Compound  Case  Method  Remark  Result
gaseous Mo(Me-amd)2⁻  doublet, rearranged, anion of: bis(N,N'-dimethylacetamidinato)molybdenum  ωB97X-D3(BJ)  the ion is at best metastable  minimum Mo-N distance 2.051 Å
gaseous Mo(NtBu)2(NMe2)2  name: bis(tert-butylimido)bis(dimethylamido)molybdenum  ωB97X-D3(BJ)  -  center-to-ligand d$_{min}$(Mo–N) 1.731 Å; longest Mo–N distance from the central atom to a ligand 1.955 Å; smallest N–Mo–N bond angle 107 °; largest ∠N–Mo–N 115 °
gaseous Mo(NEtMe)5  -  PBE0-D3(BJ)  -  min. d(Mo-N) (central atom–ligand) 1.946 Å; maximum Mo-N distance between the central atom and its ligands 2.117 Å; IAO atomic charge at the Mo center 1.40 e; q$_{Bader}$(Mo), central atom 2.22 e
gaseous Mo(iPr-amd)3  iPr-amd: N,N'-diisopropylacetamidinato  PBE0-D3(BJ)  -  min. d(Mo-N) (central atom–ligand) 2.158 Å; maximum Mo-N distance between the central atom and its ligands 2.185 Å; IAO atomic charge at the Mo center 1.20 e; q$_{Bader}$(Mo), central atom 1.84 e
gaseous Mo(NtBu)2Br2⁻  doublet, anion of: dibromobis(tert-butylimido)molybdenum  ωB97X-D3(BJ)  -  center-to-ligand d$_{min}$(Mo–N) 1.733 Å; longest Mo–N distance from the central atom to a ligand 1.753 Å; centre-to-ligand Mo–Br distance 2.532 Å; ∠Br–Mo–Br 96 °; smallest Br–Mo–N valence angle 110 °; ∠(Br–Mo–N)_max 113 °